Within HSE06 on r2SCAN+rVV10 geometries, wurtzite ZnO with Mn on 33.3% of the cation sites (stress-free, one quasi-random Zn32Mn16O48 cell, uniform polarization reversal through the layered hexagonal structure) (remark: an electronic state is unsure; a structure has almost no gap, so the k-mesh may be too coarse) is found to have a theoretical band-gap energy (at the transition state) of 0.87 eV.

Ir migration by the vacancy mechanism in VN [P-6m2] (on N's site, paired with a vacancy of N, rich limits set by the pure elements or spontaneous vacancies, ignoring other compounds) was studied in optB86b-vdW on r2SCAN geometries (remark: the same calculation in r2SCAN missed its lab check; may not be converged with the cell's size; an upper bound; diffusion in real samples may be far faster), where its activation energy of diffusion with equilibrium vacancies, V-rich equals 3.39 eV and its activation energy of diffusion with equilibrium vacancies, N-rich equals 6.12 eV.

The reaction Zr* + F* + Hdmae(g) → Zr(dmae)* + HF(g) (dmae = 2-dimethylaminoethoxide) at a top Zr atom (originally bonded to 6 F; already out on the surface, 6.4 Å from its lattice site) on fluorinated monoclinic ZrO2(-111) surface at a F coverage of 18.0 nm⁻² (in a rebuilt form of the surface, 1.33 nm² cell) was studied in rev-vdW-DF2//r2SCAN+rVV10 (remark: not checked against measurements; the surface has many rebuilt forms, and lower ones may exist; the surface is metastable, as it has a lower form), where its ΔE_rxn for the ligand-uptake step equals -0.74 eV.

Within DD-RSH-CAM, gold substituting for aluminum (Au_Al) in GaAl3P4 [P-43m, cubic] (an ordered alloy) is found to have a maximum stable charge state of 1 e and a minimum stable charge q_min of -2 e.

The band of the antisymmetric Si-F stretch of F bonded to Mo and Si (one mode per cell) at the reacting site before the step F* + SiF3* → SiF4 (earlier: SiF4 dissociates at its bond to F) on bare Mo(110) (1.1 nm² cell) was studied in r2SCAN+rVV10 (remark: such values missed their lab check in r2SCAN+rVV10), where its vibrational frequency in the harmonic approximation equals 713 1/cm.

Cleavage along a (111) plane doped with Hf at Rh sites in rhodium [Fm-3m, cubic] (4.0 Hf per nm² or 1 per 4 primitive cells of the plane, neutral cell, cut between atomic planes 2.19 Å apart) was studied in r²SCAN (remark: not checked against measurements; r2SCAN probably overstates the clean faces' magnetism), where its ideal work of separation to form two relaxed surfaces equals 4.61 J/m2.

H interstitial in 1:1:1 (In:Ga:Mg) amorphous In-Ga-Mg oxide (charge +1, as a hydroxyl whose O is bonded to Ga at 1.84 Å, In at 2.12 Å, with the next O 1.55 Å from H) was studied in r²SCAN (remark: a learned potential made the glass; this method's wavenumbers just missed their lab check), where its harmonic O-H stretching frequency equals 2692 1/cm, its bond length d(O-H) equals 1.015 angstrom and its H Bader charge equals 0.63 e.

Within HSE, ruthenium substituting for indium (Ru_In) in zinc-blende indium phosphide [F-43m, cubic] (in its lowest form at each charge) is found to have a minimum principal component of the elastic dipole tensor for q = 0 (positive = expansive) of -9.7 eV, an intermediate eigenvalue of the elastic dipole tensor in charge state 0 (positive for lattice expansion) of -9.2 eV and a largest principal value of the elastic dipole tensor in charge state 0 (positive for lattice expansion) of -3.7 eV.

an S vacancy near the interface of amorphous Al2O3 on monolayer MoS2 (1.5 Å into the monolayer MoS2 from interface 1, at a site bonded to 3 Mo, Fermi level at the VBM of monolayer MoS2, against orthorhombic S8) was studied in HISS (remark: one site in one model; a broken-symmetry spin state; not checked against measurements), where its formation energy, charge state -1 equals 4.32 eV.

Within r2SCAN+rVV10, a free-standing (010) slab of monoclinic (P21/c) HfO2 with 5 cation layers (bare) (remark: not checked against measurements) is found to have an average cation Bader charge in cation layer 1 from the surface (averaged over both surfaces) of 2.61 e, an average cation Bader charge in cation layer 2 from the surface (averaged over both surfaces) of 2.64 e and an average cation Bader charge in cation layer 3 from the surface (averaged over both surfaces) of 2.65 e.

The reaction N-InMe2* + N2H4 → N-InMe(NHNH2)* + CH4 (co-reactant's ligand exchange; following N-H* + InMe3 → N-InMe2* + CH4; the grafted In is bonded to one N and two NH2 of the surface) on β-Si3N4(0001) with 6.0 NH2 and 6.0 NH per nm² (1.50 nm² cell) was studied in RPBE//r2SCAN+rVV10 (remark: not checked against measurements), where its ΔE from infinitely separated reactants to infinitely separated products equals -0.43 eV, its ΔE_rxn (separated reactants → separated products, best site found) equals -0.68 eV, its pre-desorption reaction energy E_rxn (vs. separated reactants) equals -0.36 eV and its desorption energy E_des of the gaseous product equals -0.07 eV.

The sodium interstitial (Na_i) in diamond (carbon) (charge -1, no free-carrier scattering, 1e20 defects/cm³) was studied in r2SCAN + T-matrix and Boltzmann transport (remark: this method missed its lab check on dopants that give free carriers), where its lattice thermal conductivity (LTC) at T = 200 K equals 953 W m⁻¹ K⁻¹, its lattice thermal conductivity (LTC) at T = 400 K equals 370 W m⁻¹ K⁻¹ and its lattice thermal conductivity (LTC) at T = 600 K equals 311 W m⁻¹ K⁻¹.